{"formula": "monoclinic Sn2Ge3Si3", "sg": "Pm, monoclinic", "case": "-1.2% (001) biaxial strain", "xc": "PBE", "V/N [A^3/atom]": 24.9}